According to DFT (r2SCAN), Nb6CP2 (C2/m, No. 12) has a CIELAB lightness L* of 79, a CIELAB a* (+ red, − green) of 1, a b* of 2 and a C* (CIELAB color) of 2. At the DFT (r2SCAN) level, SrRhGa2 (Pnma) shows a CIELAB lightness L* of 76, a CIELAB a* (+ red, − green) of 3, a b* of 4 and a C* (CIELAB color) of 5. At the DFT (r2SCAN) level, AgHf4Si4 (C2/m, No. 12) shows a CIELAB lightness L* of 75, a CIELAB a* (+ red, − green) of 0.00, a b* of 2 and a C* (CIELAB color) of 2. According to DFT (r2SCAN), Sn2InPd (P2_1/m, No. 11) has a CIELAB lightness L* of 87, a CIELAB a* (+ red, − green) of 0.00, a b* of 0.00 and a C* (CIELAB color) of 0.00.